Simulation summary

With a fit to the RPA's screening (on r2SCAN's bands), we obtain for cubic potassium iodide (KI) in Pm-3m a range-separation parameter of 1.18 Å⁻¹.
With a fit to the RPA's screening (on r2SCAN's bands), we obtain for Na5C2H3Cl5 in P2/m a range-separation parameter of 1.26 Å⁻¹.
Calculations on tetragonal MgK$_2$Cl$_4$ in I4/mmm with a fit to the RPA's screening (on r2SCAN's bands) yield a range-separation parameter of 1.28 Å⁻¹.
Calculations on orthorhombic BiAgSCl$_2$ in Cmcm with a fit to the RPA's screening (on r2SCAN's bands) yield a range-separation parameter of 1.26 Å⁻¹.
Calculations on cubic NH$_4$K$_3$I$_4$ in I-43m with a fit to the RPA's screening (on r2SCAN's bands) yield a range-separation parameter of 1.18 Å⁻¹.
With a fit to the RPA's screening (on r2SCAN's bands), we obtain for MgZnSeS in P3m1 a range-separation parameter of 1.21 Å⁻¹.
Calculations on tetragonal silver zinc tin sulfide (Ag$_2$ZnSnS$_4$) in I-4 with a fit to the RPA's screening (on r2SCAN's bands) yield a range-separation parameter of 1.24 Å⁻¹.
With a fit to the RPA's screening (on r2SCAN's bands), we obtain for SrCd2I6 in P-31m a range-separation parameter of 1.17 Å⁻¹.